Within DFT-PBE, Ta6FeNi (Pm-3) is found to have a density of 15.13 g/cm³, a mean distance to the nearest neighbour of 2.607 Å, a lattice constant a of 5.088 Å and a mean distance from the Ta site to its 14 nearest neighbours of 2.957 Å.

Within DFT-r2SCAN, Sr2PdWO6 (Fm-3m) is found to have a density of 6.983 g/cm³, a mean distance to the nearest neighbour of 2.129 Å, a lattice constant a of 8.114 Å and a mean distance from the Pd site to its 6 nearest neighbours of 2.142 Å.

Within DFT-PBE, CaMgPt6O8 (Pm-3) ((110) in-plane biaxial strain of +3%) is found to have a density of 11.25 g/cm³, a mean distance to the nearest neighbour of 2.106 Å, a shortest distance from Ca to its first shell of neighbours of 2.531 Å, a longest distance from Ca to its first shell of neighbours of 2.730 Å and a strain normal to the (110) plane of -3.865 %.

Within DFT-r2SCAN, HfZrSnO6 (P3m1) is found to have a density of 8.229 g/cm³, a mean distance to the nearest neighbour of 2.185 Å, a lattice constant a of 3.554 Å, a lattice constant c of 8.936 Å and a mean distance from the Sn site to its 8 nearest neighbours of 2.199 Å.